DFT results

We ran r²SCAN on ScIr5P (space group #123) and found that its mean Sc Bader volume is 8.7 Å^3, its mean Ir Bader volume is 16.9 Å^3 and its mean P Bader volume is 10.4 Å^3.

When MgPd2In2 (space group #164) is calculated with r²SCAN, the bulk elastic modulus is 97 GPa.

When La6NSe3S2 (space group #12) is calculated with r2SCAN+rVV10, the unscreened Drude ħω_p is 2.93 eV, the unscreened plasma energy (minimum over polarisation directions) is 2.29 eV, the position of the lowest plasmon resonance is 2.10 eV, the spectral width of the transmission window above the plasmon is 0.00 eV, the localised surface plasmon Q factor (−ε_1/ε_2) for 633 nm light is 0.53 and the solar energy absorption of an opaque layer is 49 %.

When Cs4Bi2O5 (space group #8) is calculated with r2SCAN+SOC, the VB spin splitting is 7 meV, the spin splitting of the conduction band is 94 meV and the spin-splitting parameter α of the conduction band is 0.42 eV Å.